Computed values

zinc-blende InP [F-43m], interstitial Ni, charge +1, 1 unpaired electron by HSE06 hybrid DFT (remark: its small supercell probably lowers the symmetry; from a small supercell, whose images affect the defect strongly) => Ni–In distance (4th nearest In atom) 3.38 Å, spring constant along the line from nickel to the 4th closest indium atom 0.4 eV/Å²